DFT results

When Mn at the coincidence-site interface formed by joining Rh(111) to Ti(0001) (areal solute density 1/1.00 nm⁻², commensurate 16:13 surface cells, θ = 13.9°, ε(Ti) = 1.6%, 1.6%) is calculated with RPBE (remark: not checked against measurements; an idealized interface, with no sites tried inside the Ti), the E_seg,min (from a bulk Rh substitutional site, negative if bound) is 0.00 eV.

We ran RPBE on In at the coincidence interface of Rh(111) with O-terminated α-quartz SiO2(0001) (one solute atom per 0.81 nm², matched at 13:4 surface cells, rotated by 13.9°, SiO2 strained by -1.5% and -1.5%) (remark: not checked against measurements; an idealized interface, with no sites tried inside the SiO2) and found that its E_seg,min (from a bulk Rh substitutional site, negative if bound) is -1.08 eV.

We ran r2SCAN on Cr at the Rh(111)/α-Al2O3(0001) coincidence interface with Al-terminated α-Al2O3 (ground-state interstitial site, one solute per 0.75 nm² of interface, 3:1 surface-cell match, rotation angle 30°, Al2O3 under -2.2% and -2.2% in-plane strain) (remark: not checked against measurements; an idealized interface, with no sites tried inside the Al2O3; the cell's two interfaces act on each other across the thin layer; the host has moments that may be an artifact) and found that its ΔE_seg (bulk Rh substitutional reference, negative = exothermic segregation) is 0.87 eV.

When Zn solute at the Σ9(114)[1-10] STGB in fcc Rh (solute swapped for a Rh atom 0.7 Å from the plane of the boundary, one per 1.23 nm² of boundary area) is calculated with r2SCAN (remark: this method missed its lab check), the ΔE_seg (bulk Rh substitutional reference, negative = exothermic segregation) is -0.17 eV.

We ran r2SCAN on Ge at the Rh(111)/TiN(111) coincidence interface with Ti-terminated TiN (area per solute 1.00 nm², supercell with 16:13 surface cells, rotation angle 13.9°, in-plane strains in TiN of -0.4% and -0.4%) (remark: not checked against measurements; an idealized interface, with no sites tried inside the TiN) and found that its E_seg,min (from a bulk Rh substitutional site, negative if bound) is -0.09 eV.